Simulation summary

Crystal, Symmetry, Case, Functional, Remark, Result
"W(CO)6(ads) on β-Si3N4(0001), surface termination 6.0 OH/nm² + 6.0 NH/nm²", -, "non-dissociative adsorption, θ = 0.67 nm⁻²", HSE06-D3//r²SCAN+rVV10, "not checked against measurements; the surface is metastable, as it has a lower form", adsorption energy (negative if bound) -0.69 eV
O2 interstitial in melt-quenched amorphous InGaZnO4 (quench rate: 3 K/ps), -, -, HSE06 (relaxed in HSE06), "a learned potential made the glass; not checked against measurements, and a related check on crystals missed", standard deviation over sites beside voids of the effective correlation energy U 0.24 eV
"Pca2₁ HfO2 with 3.12% Ba on cation sites, compensated by vacancies on 1.56% of O sites", -, "+3% biaxial strain relative to the polar phase's (001) plane, lowest-energy orientation for this phase, one Hf31BaO63 SQS cell", HSE06 on r²SCAN+rVV10 geometries, not checked against measurements, "HOMO energy relative to the polar Pca2_1 film, anion-aligned -0.16 eV; ΔE_CBM vs polar Pca21 film (anion alignment) 0.18 eV"
hydroxylated m-HfO2(-111) slab with 2.3 singly coordinated and 2.3 bridge-bonded OH groups per nm² of surface, -, "C atom (in C7H9Ru; bonded to 3 C and Ru) of the adsorbed product of the step O-H* + Ru(EtCp)(dmpd) → O-Ru(EtCp)* + Hdmpd (dmpd = 2,4-dimethylpentadienyl), coverage = 0.76/nm2", r²SCAN ΔSCF on r²SCAN+rVV10 geometries, not checked against measurements; the product may have lower forms, "core-level C 1s binding-energy shift (relative to C bonded to 3 C and Ru in gaseous Ru(EtCp)(dmpd), 1.42, 1.43, 1.50 and 2.23 Å from its heavy neighbours) 0.04 eV; initial-state part of the C 1s shift (relative to C bonded to 3 C and Ru in gaseous Ru(EtCp)(dmpd), 1.42, 1.43, 1.50 and 2.23 Å from its heavy neighbours) 0.91 eV; final-state (screening) part of the C 1s shift (relative to C bonded to 3 C and Ru in gaseous Ru(EtCp)(dmpd), 1.42, 1.43, 1.50 and 2.23 Å from its heavy neighbours) -0.87 eV"
wurtzite Al0.67Sc0.33N doped with 16.7% La on the cation sites, -, "(0001) growth plane, +3% biaxial strain, disorder represented by a single quasi-random Al24Sc16La8N48 supercell", LDA, not checked against measurements, static k value perpendicular to the c-axis at fixed strain 14.13; clamped static relative permittivity along the c axis 19.59
rhombohedral YOF, -, Zn-for-Y substitution, r²SCAN with HSE06 band edges, such peaks were too low in GaN; this method missed its lab check on levels, peak emission energy E_em for electron capture at charge 0 (if radiative) 4.40 eV
tetragonal BaTiO3, P4mm, "B on O's site, on the 1b site with 2 Ti neighbours at a mean 2.05 Å", r2SCAN, the perfect host is probably unstable at 0 K; this charge state isn't settled, "B site-projected magnetic moment inside the PAW augmentation sphere, defect charge -2 0.25 μB"
reaction B2* → 2 B* on Si-terminated C54-TiSi2(111), -, -, harmonic transition-state theory on rev-vdW-DF2, "this method missed its lab check on barriers; the surface itself rearranges; the saddle has no imaginary mode on a rigid slab; the barrier may be too low, as DFT didn't follow the whole path", "300 °C reverse rate constant per site at unit coverages, log10(k/s⁻¹) 1.9"
gaseous HfCl2I, -, name: dichloroiodohafnium, ωB97X-D3(BJ), -, harmonic wave number ν̃ of vibration 1 of 6 in order of increasing energy 46 1/cm; harmonic wave number ν̃ of vibration 2 of 6 in order of increasing energy 60 1/cm; harmonic wave number ν̃ of vibration 3 of 6 in order of increasing energy 83 1/cm; harmonic wave number ν̃ of vibration 4 of 6 in order of increasing energy 216 1/cm; harmonic wave number ν̃ of vibration 5 of 6 in order of increasing energy 382 1/cm; harmonic wave number ν̃ of vibration 6 of 6 in order of increasing energy 394 1/cm
a-Ga-Zn-O (cation ratio Ga:Zn = 2:1), -, "Zn atom (neighbours O at 1.93, 1.99 and 2.09 Å; H at 1.72 Å; nearest metal Zn at 2.71 Å; 1.72 Å from the defect) at interstitial H (charge -1; as H on metal; nearest metals Zn at 1.7 Å, Zn at 1.8 Å, Zn at 1.9 Å, Ga at 3.1 Å and Ga at 3.5 Å)", LAK ΔSCF on r²SCAN geometries, "not checked against measurements; a learned potential made the glass; usually not the lowest form at this charge; includes a lasting rearrangement of the glass; without the cell's charged background, about 0.2 eV higher per unit of positive charge", Zn 2p BE shift vs. mean Zn BE of the defect-free film 0.03 eV
AlN, -, "As-for-N substitution, charge +3, spin 1/2, about C1 symmetry, nucleus: Al with 3 N at 1.82 to 1.85 Å and 1 As at 2.51 Å, 2.51 Å from the atom with the most spin", PBEsol on HSE06 geometries, the isotropic part lacks core polarization, a_iso(²⁷Al) 5.26 MHz; b(²⁷Al) = (A_∥ − A_iso)/2 5.63 MHz
the reaction Hf(NH3)Cl2* → Hf(NH2)Cl2* + H* on Hf/N-terminated HfN(100), -, -, harmonic transition-state theory on RPBE//rev-vdW-DF2, "the program warned about an electronic state; the barrier may be too low, as DFT didn't follow the whole path", "log10 of the forward rate constant in s⁻¹ at 200 °C 6.4; log10 of the forward rate constant in s⁻¹ at 300 °C 7.4; log10 of the forward rate constant in s⁻¹ at 400 °C 8.1; 300 °C reverse rate constant per site at unit coverages, log10(k/s⁻¹) 0.1"
α-cristobalite SiO2(101) with 4.9 Si-H per nm², -, "recoil ejection of H from the surface, 4.518 eV H recoil perpendicular to and away from the surface, outermost site, 1 H–Si surface bond, cell area 1.63 nm², 0 K, one run", r²SCAN molecular dynamics, -, pull-back force on H at 1.93 fs 3.43 eV/Å; pull-back force on H at 4.42 fs 2.96 eV/Å; pull-back force on H at 8.16 fs 1.00 eV/Å; pull-back force on H at 13.55 fs 0.42 eV/Å
amorphous HfF4 model, -, "ligand transfer F* + Si(CH3)4 → CH3* + SiF(CH3)3, which hands CH3 to a top Hf atom (originally bonded to 6 F), lateral cell area of 1.39 nm²", ωB97M-V//r²SCAN+rVV10, not checked against measurements; one site of one small amorphous model, "adsorption energy before reaction (negative if bound) -0.53 eV; overall reaction energy, separated reactants to separated products 0.63 eV; energy of the adsorbed products relative to the separated reactants, before desorption -0.41 eV; energy of the desorbed gaseous product relative to its adsorbed state 1.04 eV"
amorphous In-Ga-Zn oxide (In:Ga:Zn = 2:3:1), -, "In atom (bonded to 5 O; 2.83 Å from the defect) at an O vacancy holding two H (charge +2; as one H on metal and a hydroxyl; the missing O was bonded to 2 In, 1 Ga and 1 Zn; nearest metals Ga at 1.8 Å, In at 2.2 Å, Zn at 2.5 Å, In at 2.5 Å and In at 3.6 Å)", r2SCAN, "such values missed their lab check, which had only other elements; a learned potential made the glass", ¹¹⁵In NMR quadrupolar coupling parameter C_Q 288 MHz; asymmetry η_Q of the quadrupole coupling tensor 0.54
"electron-induced cleavage of a free SnH3(NCO) molecule into neutral SnH3, the NCO⁺ fragment ion and 2 outgoing electrons", -, -, CCSD(T)//ωB97X-D3(BJ), not checked against measurements, thermochemical onset at 0 K 15.62 eV